* CaBeSe2 (space group Cm): DFT-LDA (remark: doubtful: it includes the strain energy of another functional's geometry) formation energy -1.23 eV per atom
* CGe12Si3 (space group P3m1): DFT-LDA near-Fermi-level density of states (DOS, window half-width ≈ 0.4 eV) 0.058 states/eV per atom
* HfTiSe2Te2 (space group Pm), in the unit cell of HfZrSe2Te2: rVV10 softest optical mode frequency at q = 0 (negative if unstable) 51.51 1/cm
* CsAcF4 (space group P4/mmm), uniaxial strain ε = +2% along [001]: r2SCAN meta-GGA ε(0) 7.5
* scandium(III) telluride (Sc2Te3) (space group P21/m): mTASK direction-averaged hole mass mh (harmonic mean) 0.281 m0
* ScCu4Cd (space group F-43m): PET-OMAD-S (machine-learned potential) formation energy -0.26 eV per atom
* CsRb2Ir3S6 (space group Cm): PET-MAD-S 1.6 (machine-learned potential) S-wave velocity of the polycrystalline material 2.342 km/s, Debye temperature from elastic constants 278.3 K
* Ta4Nb3 (space group R-3m): r2SCAN meta-GGA a 4.676 Å, length of lattice vector c 19.99 Å, density ρ 13.19 g/cm^3, average distance from each atom to its closest neighbor 2.837 Å
* K2NiF4-type dicalcium silicate, uniaxial strain ε = +2.4% along [110]: B3PW91 theoretical direct band gap 7.210 eV
* InGa3PAs3 (space group Pmm2): DFT (PBEsol) (remark: without LO-TO splitting) top zone-centre optical mode 339 1/cm
* Zr2VB4 (space group Immm), -1.2% isotropic strain within the (001) plane: r2SCAN meta-GGA (remark: without LO-TO splitting) top zone-centre optical mode 875 1/cm
* Pb2Sn2Se2STe (space group Cm), +1% isotropic strain within the (001) plane: r2SCAN meta-GGA (remark: doubtful: the cells may differ in a second way, such as a distortion that only some of them made, so their differences needn't come from the stated change; without LO-TO splitting) top zone-centre optical mode 170 1/cm
* chalcopyrite CuTlSe2: r2SCAN meta-GGA formation energy -0.30 eV per atom [lab value: formation enthalpy -97.91 kJ/mol (298 K, EMF)]
* ZrNiCuZn (space group F-43m): r2SCAN meta-GGA near-Fermi-level density of states (DOS, window half-width ≈ 0.2 eV) 0.741 states/eV per atom, ⟨vF⟩ 3.644 10⁵ m/s, directionally averaged bare plasma frequency 4.404 eV, direction-averaged ρλ 10.26 10⁻¹⁶ Ω m²
* GaAl3As2Sb2 (space group P3m1), +2.25% shear, axes [0001] and [11-20]: MS1 (remark: doubtful: the cell may not be fully relaxed) ΔE vs. the undeformed cell 1.946 meV per atom, shearing stress (τ) 0.606 GPa
* beryllium oxide (BeO) (space group P63/m), pressure: 4.5 GPa: DD-r²SCANH theoretical direct band gap 10.47 eV [lab value: BeO (P63mc) at ambient pressure: band gap 10.6 eV]
* BaCu3O4 (space group Cmmm), +1.5% uniaxial strain along [001]: BEEF-vdW net magnetic moment μ 0.10 μB/atom
* GaAl2N3 (space group Imm2), in the unit cell of ScAl2N3: r2SCAN meta-GGA average distance from each atom to its closest neighbor 1.950 Å, Ga-site bond length averaged over the 4 nearest neighbours 2.006 Å
* BaCa2SrNb2O9 (space group P-3m1): r²SCAN+D3(BJ) highest Γ-point phonon frequency of the simulation cell 882.8 1/cm
* LiIn2SbTe2 (space group I-4m2): PET-OMAD-S (machine-learned potential) volume 33.1 A^3/atom
* WTiS2Se2 (space group P-6m2): r²SCAN+D3(BJ) (remark: without LO-TO splitting) top zone-centre optical mode 417 1/cm
* ScTaB2 (space group Amm2): DFT (PBEsol) resistivity ρ at 300 K 22.9 μΩ·cm
* BaSrGa4 (space group P6/mmm): DFT (PBEsol) near-Fermi-level density of states (DOS, window half-width ≈ 0.2 eV) 0.521 states/eV per atom, directionally averaged bare plasma frequency 3.211 eV, bare in-plane plasma frequency ωp,ab 3.765 eV, ħω_p,c 1.609 eV, direction-averaged ρλ 22.44 10⁻¹⁶ Ω m², (ρλ)_ab 17.18 10⁻¹⁶ Ω m²
* Bi2Sb2S3 (space group R-3m): HSE06+D3(BJ) (remark: without LO-TO splitting) top zone-centre optical mode 261 1/cm
* LiRh2Al (space group Fm-3m), in the unit cell of MnRh2Al: DFT (PBEsol) near-Fermi-level density of states (DOS, window half-width ≈ 0.2 eV) 0.752 states/eV per atom, ⟨vF⟩ 5.176 10⁵ m/s
* AuCuS (space group Cmcm): DFT (PBEsol) volume 17.9 A^3/atom
* CrRh (space group Pmma): r2SCAN meta-GGA (remark: without LO-TO splitting) top zone-centre optical mode 259 1/cm
* NbRu2Pt (space group P4/mmm), +3.38% shear, axes [100] and [001]: LAK near-Fermi-level density of states (DOS, window half-width ≈ 0.2 eV) 0.716 states/eV per atom, ⟨vF⟩ 4.775 10⁵ m/s, ΔE vs. the undeformed cell 10.69 meV per atom, shearing stress (τ) 6.639 GPa
* rhombohedral lanthanum gallate: r²SCAN+D3(BJ) ε(0) 29.2 [lab value: LaGaO3 (distorted perovskite, Pnma): static permittivity 25]
* In3Au4Sn (space group Im-3m), in the unit cell of Mg3Au4Sn: DFT-LDA near-Fermi-level density of states (DOS, window half-width ≈ 0.2 eV) 0.381 states/eV per atom
* Ge5C (space group P21), uniaxial strain ε = +3% along [010]: PET-MAD-S 1.6 (machine-learned potential) (remark: without LO-TO splitting) top zone-centre optical mode 543 1/cm
* Cs2Li2ZrSe4 (space group C222): PET-OMAD-S (machine-learned potential) volume 30.8 A^3/atom